Calculations on a substitutional Be impurity at the Si site adjacent to a substitutional Mg impurity at the Si site in 4H-silicon carbide (4H polytype, charge -2, on the Si site with 4 C at 1.88 to 1.89 Å, atom: C with 1 Be at 1.77 Å, 2 Si at 1.84 to 1.85 Å and 1 Mg at 2.18 Å, 1.8 Å from the defect) with r²SCAN ΔSCF (remark: such values missed their lab check; the ground state's spin is unsure) yield a C 1s initial-state CLS vs. the equivalent site in defect-free bulk of -0.52 eV. Calculations on a Ga atom (with a share of the trapped electrons; neighbours O at 1.88, 1.90 and 1.91 Å; nearest metal Ga at 2.44 Å; 2.62 Å from the defect) at an O vacancy holding one H (charge -1; as H on metal; the missing O was bonded to 1 In, 2 Ga and 1 Zn; nearest metals Ga at 1.7 Å, Zn at 2.1 Å, In at 2.3 Å, Ga at 2.6 Å and Ga at 3.4 Å) in a-In–Ga–Zn–O with cation ratio In:Ga:Zn = 1:4:1 with HSE06 on r²SCAN geometries (remark: such values missed their lab check; a learned potential made the glass; metals trap two of the electrons, and in HSE06 such forms are almost never as stable as charge +1; includes a lasting rearrangement of the glass) yield a ⁷¹Ga quadrupole coupling constant (C_Q) of -16.9 MHz and an asymmetry parameter η of the electric field gradient tensor of 0.86. Calculations on the Li interstitial in hexagonal gallium nitride (charge +1, C3v symmetry, local vibrational mode: the 2nd highest of 2, in a phonon gap) with DFT-r2SCAN yield a fraction of the mode's kinetic energy localized on the defect's Li atom of 0.78, a squared amplitude of the normalised mass-weighted eigenvector on a Ga atom 2.32 Å from the defect Li, larger of 2 such values of 0.03, a mode KE fraction on one Ga at 2.32 Å from defect Li (lower of 2 values) of 0.03, a fractional contribution to the mode kinetic energy from a Ga neighbour 2.31 Å away from the Li of the defect of 0.02 and a vibration angle of the defect's Li atom with respect to the c-axis of 2 degrees. Calculations on a C atom (in C4F5; bonded to 2 C and F) of reacted hexafluorobutadiene (split into C4F5 (on O) and F (on Hf)) on aminated monoclinic HfO2(001) with 3.8 × 10¹⁴ cm⁻² bridging NH2 and 3.8 × 10¹⁴ cm⁻² bridging OH (0.95 nm⁻² coverage) with HSE06 ΔSCF on r²SCAN+rVV10 geometries (remark: its lab check passed, but had no case like this; the surface is metastable, as it has a lower form; other products may be lower) yield a C 1s binding energy (referenced to the vacuum level of the adsorbate-free surface, calibrated to one measured line) of 292.02 eV. With PBEsol on rescaled r²SCAN geometries, we obtain for C bound to the B vacancy in hexagonal ZrB2 (zirconium diboride) (P6/mmm) (remark: not checked against measurements) a base-10 logarithm of the number of vacancies per host atom needed to bind half of the carbon atoms at 100 °C of -85.6, a base-10 logarithm of the number of vacancies per host atom needed to bind half of the carbon atoms at 400 °C of -47.5 and a base-10 logarithm of the number of vacancies per host atom needed to bind half of the carbon atoms at 800 °C of -29.9. Calculations on the band of the C-H stretch of CH2 bonded to C and N (mixed with the symmetric C-H stretch of CH3 bonded to N; the lower in wavenumber of 2 such; one mode per cell) at the reacting site after the step O-H* + Hf(NEtMe)4 → O-Hf(NEtMe)3* + HNEtMe on (OH + H)/Ge(100)-(2×1) with one pair on every dimer and all pairs oriented alike along the row (1.3 nm² surface cell) with rev-vdW-DF2 (remark: not checked against measurements; the product may have lower forms) yield an integrated IR absorption intensity per cell, polarised along the surface normal of 0.8 km/mol. With DFT-PBEsol, we obtain for an individual nickel atom adsorbed on the (111) surface of gold under an equibiaxial compressive strain of 1.5% (remark: not checked against measurements) a minimum activation energy for surface diffusion by hopping of 0.144 eV. With r²SCAN with semicore states, we obtain for an O atom (bonded to 2 In and 2 Zn at 1.97 to 2.23 Å) in amorphous indium zinc oxide with an atomic In:Zn ratio of 1:2 (quenched sample no. 6, free of defects) (remark: such values missed their lab check; a learned potential made the glass) a ¹⁷O quadrupole coupling constant (C_Q) of 2.00 MHz. Calculations on the reaction 1/2 S2(g) → S(surface) on initially clean Cu(100) after adsorption of 15.8 S atoms per nm² (1.01 nm² supercell) with rev-vdW-DF2//r²SCAN+rVV10 (remark: r2SCAN+rVV10 missed its lab check; a rebuilt layer, which a real surface needn't reach) yield a mean ΔE_rxn from zero up to this coverage of -1.53 eV and an average reaction energy from 11.8 per nm² to this coverage of -1.12 eV. With harmonic transition-state theory on rev-vdW-DF2, we obtain for the reaction Ti(CH3)Cl3* → TiCl3* + CH3* on Si-terminated C54-TiSi2(111) precovered with 3.7 N(CH3)2 per nm² (supercell area of 1.36 nm²) (remark: this method missed its lab check on clean surfaces' barriers; the barrier may be far too high, as the path may not begin at the reactant's lowest pose; any barrier to entering the layer is left out; may be too fast, as any rise to the separated fragments isn't counted) a log10 of the probability of reaction per impinging gas molecule at 300 °C, provided the layer does not block it of -6.7. With LAK on r²SCAN geometries, we obtain for an O atom (bonded to 2 Ga at 1.81 to 1.83 Å) in non-crystalline Ga2O3 (quenched sample no. 5, free of defects) (remark: such values missed their lab check; a learned potential made the glass; the sign means little, as η is near 1) a ¹⁷O quadrupole coupling constant (C_Q) of 4.66 MHz. Calculations on a parallel bilayer of CdCl2 on ZrSe2 with its upper layer shifted 5/6 of the cell's long diagonal from AbC CaB stacking (sites lettered from the bottom, anions in capitals, strained to a common lattice, AbC AbC is at 1/3) with r²SCAN+rVV10 (remark: not checked against measurements) yield a total energy referenced to the AbC AbC stacking order of 43.75 meV per unit cell, an interlayer gap Δz between the interfacial atomic planes of 3.461 Å and an electrostatic potential jump from the vacuum below to the vacuum above of 66.3 mV. With TASK on r²SCAN geometries, we obtain for MgZnO2(Pmc21):Sn_Zn 12.5%, 2.6×10²¹ cm⁻³ (chemically ordered alloy, periodic neutral impurities, r2SCAN lattice of the undoped host, spin-orbit coupling neglected) (remark: not checked against measurements; the host is distorted throughout the cell) a centroid of the Sn p resonance in the conduction band relative to E_VBM of 6.16 eV, a bottom of the Sn p level in the conduction band (above the valence band edge) of 5.33 eV, an upper bound of the Sn p resonance in the conduction band above the VBM of 8.02 eV, a percentage filling of the Sn-p level within the conduction band of 0.0 % and a share on Sn of the Sn p level in the conduction band of 34 %. Calculations on a substitutional Be impurity at the Al site adjacent to a substitutional Mg impurity at the Al site in 2H-aluminum nitride (charge 0, spin 1, about C1 symmetry, nucleus: Al with 4 N at 1.83 to 1.89 Å, 1.89 Å from the atom with the most spin) with PBEsol on HSE06 geometries (remark: the isotropic part lacks core polarization) yield a ²⁷Al Fermi contact coupling A_iso of -10.6 MHz and an axial part b of the aluminum-27 hyperfine interaction (A∥ = A_iso + 2b) of 0.24 MHz. With harmonic transition-state theory on optB88-vdW//rev-vdW-DF2, we obtain for the reaction Co(iPr-dad)2* → Co(CH3CH(CH3)NCHCNCH(CH3)CH3)(iPr-dad)* + H* on Co/Si-terminated CoSi(100) precovered with 0.6 iPr-dad per nm² (1.56 nm² cell, iPr-dad: 1,4-diisopropyl-1,4-diazabutadiene) (remark: the same calculation in rev-vdW-DF2 missed its lab check on clean surfaces' barriers; may be too fast, as any rise to the separated fragments isn't counted) a log10 of the forward rate constant in s⁻¹ at 200 °C of 7.7, a log10 of the forward rate constant in s⁻¹ at 300 °C of 8.7 and a log10 of the forward rate constant in s⁻¹ at 400 °C of 9.4. Calculations on the reaction O-AlMe(OiPr)* + H2O2 → O-Al(OMe)(OiPr)* + H2O (oxidant's insertion; following O-H* + AlMe2(OiPr) → O-AlMe(OiPr)* + CH4; the grafted Al is bonded to one O and one OH of the surface) on SiO2(101) (α-cristobalite, 4.9 single silanols/nm²) (cell area 1.63 nm²) with rev-vdW-DF2//r²SCAN+rVV10 (remark: not checked against measurements) yield an initial-state adsorption energy ΔE_ads (negative if energetically favourable) of -0.81 eV, a ΔE_rxn (separated reactants → separated products) of -3.59 eV, a reaction energy at the best site found, after byproduct desorption and relative to the separated reactants of -3.67 eV, an E(adsorbed products before desorption) − E(separated reactants) of -4.05 eV and an energy required to desorb the gaseous product of 0.46 eV.